AM05 run on MoCu4 (R-3m), at the lattice parameters of MoPd4 finished: density of states within about 0.2 eV of the Fermi level = 0.592 states/eV per atom
DFT (PBEsol) run on FeB-type TiSi, +3.38% [100]/[010] shear strain (remark: without LO-TO splitting) finished: highest zone-center phonon = 471 cm⁻¹
r2SCAN+D3(BJ) run on Ge3S2Se4 (P-3m1) finished: formation energy = -0.2 eV per atom
DFT-LDA run on RuGe2 (C2/m), +1% uniaxial strain along [100] finished: density of states within about 0.2 eV of the Fermi level = 0.228 states/eV per atom, energy relative to the unstrained cell = 1.195 meV/atom, uniaxial stress, positive in tension = 2.943 GPa
HSE06 hybrid DFT run on Sc2PbHfO6 (R3) finished: elastic constant C33 = 210.8 GPa, elastic constant C44 = 60.69 GPa, Poisson's ratio (Hill average) = 0.309, longitudinal speed of sound in a polycrystal = 5.782 km/s, transverse speed of sound in a polycrystal = 3.040 km/s, elastic Debye temperature = 430.4 K
HSE06 hybrid DFT run on BaTiAs2 (P63/mmc), at the lattice parameters of BaHfAs2 finished: density of states within about 0.2 eV of the Fermi level = 0.165 states/eV per atom
r2SCAN meta-GGA run on LiIrBi2O6 (R3), (11-20) plane strained biaxially by -2.4% (remark: without LO-TO splitting) finished: highest zone-center phonon = 643 cm⁻¹
DFT (PBEsol) run on D0a NbNi3, (010) plane strained biaxially by -0.8% (remark: without LO-TO splitting) finished: highest zone-center phonon = 279 cm⁻¹
r2SCAN+D3(BJ)-ATM+SOC run on Ir2PdZn3 (P4/mmm) finished: density of states within about 0.4 eV of the Fermi level = 0.520 states/eV per atom
r2SCAN meta-GGA run on Ce2N2S (P-3m1) finished: lowest optical phonon at the zone centre (negative if imaginary) = 118.0 cm⁻¹
r2SCAN meta-GGA run on TiRuNiAl (F-43m) finished: lattice constant a = 5.959 Å, density = 7.366 g/cm³, mean distance to the nearest neighbour = 2.580 Å
optB88-vdW run on In4SiGe3O14 (P1) (remark: doubtful: it includes the strain energy of another functional's geometry) finished: energy of mixing from In2Si2O7 and In2Ge2O7 in the P21/c structure = 3.943 meV/atom
PET-OMAD-S (machine-learned potential) run on Ag2InGaSSe3 (P1) finished: volume = 25 Å³ per atom
DFT (PBEsol) run on Hg5S2SeTe2 (I-4m2) (remark: metallic, and in good metals electrons carry most of the heat; the lattice part leaves out scattering by electrons, so may be too high) finished: lowest optical phonon at the zone centre (negative if imaginary) = 12.19 cm⁻¹, mean lattice thermal conductivity at 300 K = 0.498 W/(m K), lattice thermal conductivity across the c axis at 300 K = 0.541 W/(m K), mean lattice thermal conductivity at 300 K with a single isotope of each element = 0.499 W/(m K)
HSE12+SOC run on CdZn3Se4 (P-4m2) (remark: without LO-TO splitting) finished: highest zone-center phonon = 234 cm⁻¹
DFT (PBEsol) run on TaRh2B4 (Immm), +1.5% [001] uniaxial strain finished: density of states within about 0.2 eV of the Fermi level = 0.222 states/eV per atom, energy relative to the unstrained cell = 2.879 meV/atom, uniaxial stress, positive in tension = 6.567 GPa